Calculated properties

InAl3P3Bi (P3m1) by HSEsol -> volume per atom 23.8 Å³ per atom
Gd3GaO (Pm-3m), uniaxially strained by -2.4% along [001] by r2SCAN (remark: not the ground state) -> volume per atom 21.4 Å³ per atom
infinite-layer CaCuO2 by PET-OMAD-S (machine-learned potential) -> volume per atom 11.5 Å³ per atom
SrIn2O4 (C2) by PBEsol (remark: without LO-TO splitting) -> highest Γ-point phonon frequency 596 cm-1
CdSn3Se4 (P4/mmm) by HSE06 -> volume per atom 26.3 Å³ per atom
MoAlB4 (P6/mmm) by rVV10 (remark: doubtful: it includes the strain energy of another functional's geometry) -> formation energy -0.11 eV atom⁻¹
ferroelectric LiNbO3 (R3c), +3.6% shear, axes [0001] and [1-100] by PBEsol -> lowest zone-centre optic mode frequency (negative when imaginary) 147.7 cm-1, orientationally averaged electronic relative permittivity ε_r,∞ 5.416, long-wavelength refractive index n_∞ averaged over polarisation directions 2.327 [lab value: unstrained LiNbO3 (R3c): electronic permittivity = 4.5 (single crystal, at 1060 nm, square of refractive index at 1.06 um), refractive index = 2.2 (average index)]
YSc5WO12 (P1), +2% biaxial strain parallel to (001) by r2SCAN -> energy difference ΔE with respect to the unstrained lattice 8.250 meV atom⁻¹, mean in-plane stress σ_∥ (positive = tensile) 5.445 GPa
NbS2 (R-3m), at 0.5 GPa by r2SCAN+rVV10 -> volume per atom 19.9 Å³ per atom
GaAuBi2 (R3m) by PET-MAD-S 1.6 (machine-learned potential) -> volume per atom 32.0 Å³ per atom
GdNi2 (Fd-3m) by PBEsol+DMFT (remark: 4f levels left out) -> theoretical energy band gap 0.00 eV
Hf3BN2 (Immm), -0.75% biaxial strain parallel to (001) by PBEsol (remark: without LO-TO splitting) -> highest Γ-point phonon frequency 674 cm-1
CdSrICl3 (R3m) by LDA -> directionally averaged hole effective mass (harmonic mean) 0.847 m_e
Sr2ScBiO6 (R-3), with the lattice vectors of Ba2ScBiO6 by MACE-MPA-0+D3(BJ) (machine-learned potential) (remark: without LO-TO splitting) -> highest Γ-point phonon frequency 633 cm-1
FeAu3 (Pmmn) by PET-OMat-S (machine-learned potential) -> compression modulus 137 GPa
rhombohedral KNbO3, uniaxially strained by +3% along [11-20] by BLYP -> theoretical lowest direct band-gap energy E_dir 3.123 eV